## amorphous SiO2 with 4.1×10¹⁴ OH/cm², RuO4 adsorbed on a full inhibitor layer of butyltrihydroxysilane (bound by Si(nBu)(OH)3 + H* → SiC4H11O2* + H2O; 2.8 per nm²), 1.45 nm² supercell
r²SCAN+rVV10 results
remark: one patch of a glass that a learned potential made; the slab has a lower form
minimum interatomic distance between O of the adsorbed molecule and Si of the substrate surface: 3.18 angstrom
Ru height of the precursor above the pristine layer's top heavy atom: -2.8 angstrom
Bader charge of the adsorbate: -0.06 e

## adsorption system of C2H6 on hydroxylated Al2O3(0001) (α phase), 15.3 bridging OH nm^-2, not dissociated, surface concentration 0.73E14 cm-2
HSE06-D3//r²SCAN+rVV10 results
remark: not checked against measurements
adsorption energy (negative if bound): -0.30 eV

## Si in #227, ordered alloy with C substituting for 1 of 32 Si atoms, cell formula Si31C, SG I-43m, charge 0, tensile axis [111], other σij = 0
DFT-r2SCAN results
transverse strain perpendicular to the loading direction and to [1-10] at 1% tensile strain: -0.2 %
transverse strain perpendicular to the loading direction and to [1-10] at 2.5% tensile strain: -0.4 %
transverse strain perpendicular to the loading direction and to [1-10] at 5% tensile strain: -0.7 %
transverse strain perpendicular to the loading direction and to [1-10] at 7.5% tensile strain: -1.0 %
transverse strain perpendicular to the loading direction and to [1-10] at 10% tensile strain: -1.2 %
transverse strain perpendicular to the loading direction and to [1-10] at 12.5% tensile strain: -1.4 %

## NH2/NH-terminated amorphous Si3N4 (4.3 NH2/nm², 4.3 NH/nm²), reaction Mo(CO)6 → MoC6O6(NH2)* (in which the surface's Si-N bond parts, with what it took from the surface in brackets) at a full inhibitor layer of 1,2,4-triazole (bound by triazole + NH2* → C2H2N3* + NH3; 3.4 per nm²), less one molecule per cell,, 1.16 nm² supercell, gas pressure 10 Pa
transition-state theory on r²SCAN+rVV10 results
remark: not checked against measurements; its edge-sharing tetrahedra may be unusually reactive; one patch of a glass that a learned potential made; the slab has a lower form; with estimated vibrations
lg(A/s⁻¹) for the forward reaction of the adsorbed reactant, T = 250 °C: 12.2
log10(k/s⁻¹) from the adsorbed state at 250 °C: -7.4

## the aqueous conversion of [Ge(C2H3O2)(OH)3(H2O)] (trigonal bipyramidal, singlet, ligand bound by 1 carboxyl O) to [Ge(C2H3O2)(OH)3] (tetrahedral, singlet, ligand bound by 1 carboxyl O), balanced by liquid water; ligand, in any protonation state: acetate
ωB97M-V/SMD//B3LYP-D4 with no outer waters results
remark: not checked against measurements
Gibbs energy change under standard-state conditions at 25 °C: -17.0 kJ mol⁻¹

## NH2 on Ru(10-15), surface cell area 1.35 nm²
optB88-vdW//rev-vdW-DF2 results
mean formation energy per adsorbate at 0.7 per nm², against NH3(g) and H2(g): -1.28 eV
mean formation energy per adsorbate at 3.0 per nm², against NH3(g) and H2(g): -1.24 eV
mean formation energy per adsorbate at 5.9 per nm², against NH3(g) and H2(g): -0.96 eV
mean formation energy per adsorbate at 8.9 per nm², against NH3(g) and H2(g): -0.75 eV
mean formation energy per adsorbate at 10.3 per nm², against NH3(g) and H2(g): -0.63 eV
mean formation energy per adsorbate at 11.8 per nm², against NH3(g) and H2(g): -0.48 eV

## vapor-phase conversion of MoBr4 and SiH3 into MoBr3 and SiH3Br by an abstraction mechanism
ωB97M-V//ωB97X-D3(BJ) results
remark: this method missed its lab check on transition metals' reaction enthalpies
ΔrH(298 K): -128.4 kJ mol⁻¹
reaction free energy ΔG at 100 °C and 1 bar: -133.8 kJ mol⁻¹
reaction free energy ΔG at 200 °C and 1 bar: -135.8 kJ mol⁻¹
reaction free energy ΔG at 300 °C and 1 bar: -137.7 kJ mol⁻¹
reaction free energy ΔG at 400 °C and 1 bar: -139.7 kJ mol⁻¹

## the gas-phase reaction MoOCl4 + SiH(OSiH3)3 → MoO(Si(OSiH3)3)Cl3 + HCl, second reactant: a molecular model of a hydride; surface modeled: silica
r²SCAN-D4//ωB97X-D3(BJ) (ωB97X-V for some structures) results
remark: not checked against measurements
enthalpy barrier at 298 K with respect to the free reactants on the singlet potential energy surface: 95.8 kJ mol⁻¹

## reaction TaO(NH2)2(g) + e⁻ → Ta(NH2)2(g) + O⁻(g)
r²SCAN-D4//ωB97X-D3(BJ) results
remark: not checked against measurements
thermochemical threshold Eth(0 K): 7.01 eV

## amorphous-phase InGaZnO4, In atom (with a share of the trapped electrons; neighbours O at 2.14, 2.25, 2.26, 2.29 and 2.46 Å; nearest metal Zn at 2.69 Å; 1.94 Å from the defect) at an O vacancy (charge 0; the missing O was bonded to 1 In and 3 Zn; nearest metals Zn at 1.6 Å, Zn at 1.8 Å, In at 1.9 Å, Zn at 2.5 Å and Ga at 3.3 Å)
DFT-r2SCAN results
remark: such values missed their lab check, which had only other elements; a learned potential made the glass
QCC C_Q for In-115: -220 MHz
EFG asymmetry parameter η: 0.63

## gas-phase reaction WO2(NEt2)2 → WO2(NEt2) + NEt2
a collision-limit estimate on ωB97M-V//PBE0-D3(BJ) results
remark: not checked against measurements
common logarithm of an upper bound on the high-pressure-limit rate constant in s⁻¹ at 200 °C: -19.0
common logarithm of an upper bound on the high-pressure-limit rate constant in s⁻¹ at 300 °C: -12.0
common logarithm of an upper bound on the high-pressure-limit rate constant in s⁻¹ at 400 °C: -7.2

## oxidative attack of H2O2 on the Si–Si bond of SiH2(SiH3)–SiH3 (a cluster representing silicon) in water, multistep oxidation in 1 M etchant with 3 extra explicit solvent waters
PBE0-D3(BJ)/SMD//B3LYP-D4 results
remark: this method missed its lab check
ΔGRC relative to isolated reactants (T = 25 °C): 29.9 kJ mol⁻¹
G(TS1) − ΣG(isolated reactants) at 25 °C (Si–O bond formation and 2 H transfers): 105.4 kJ mol⁻¹
free energy ΔG_int at 25 °C of the reaction intermediate prior to bond scission relative to the free reactants: 104.3 kJ mol⁻¹
Gibbs free energy change from the separate reactants to transition state 2 (Si–O bond formation, Si–Si and O–O bond rupture, H transfer) at 25 °C: 119.3 kJ mol⁻¹
Gibbs free energy of the product complex relative to the separated reactants at 25 °C: -438.4 kJ mol⁻¹

## gaseous MoBr3
ωB97M-V//ωB97X-D3(BJ) results
2S+1 (ground state): 4

## a-Al2O3/a-InGaZn4O7 stack, Zn atom (bonded to 3 O at 1.95 to 2.07 Å; 2.0 Å from the defect's centre; 1.1 Å into the amorphous InGaZn4O7 from the interface) at N on O's site with added H (charge 0; 1.7 Å into the amorphous InGaZn4O7 from the interface) in a stack
HSE06 ΔSCF results
remark: atoms' shifts narrowly missed their lab check; one small model of the interface; a lower structure may be missing
Zn 2p chemical shift from the average binding energy in the bulk-like region of the amorphous InGaZn4O7 in the absence of the defect: 0.24 eV

## Y–Nb pair (neutral atoms, isolated), collision: head-on, energy: CM frame, electronic state: lowest found
scalar-relativistic ωB97M-V results
remark: not checked against measurements
closest-approach distance at 1 eV: 1.868 angstrom
closest-approach distance at 3 eV: 1.768 angstrom
closest-approach distance at 10 eV: 1.607 angstrom
closest-approach distance at 30 eV: 1.407 angstrom
closest-approach distance at 100 eV: 1.150 angstrom
closest-approach distance at 300 eV: 0.908 angstrom

## a shorted capacitor of polar (Pca21) ZrO2 (111) between Ti(0001) electrodes, 6 cation planes thick, hcp Ti strained to fit the film, single domain, polarization counted from cubic fluorite
r²SCAN+rVV10 results
remark: this method missed its lab check; the electrode is strained by up to 7.4%; an electrode reconstructed; an interface reacted; includes any change in the interface's bonding
change in electron Schottky barrier height on polarization reversal (P away from minus toward the electrode): -0.10 eV
electron barrier change ΔΦn upon switching, scaled to the thick-film limit (polarization away from the electrode minus toward it): -0.09 eV
effective interfacial screening length: -0.013 angstrom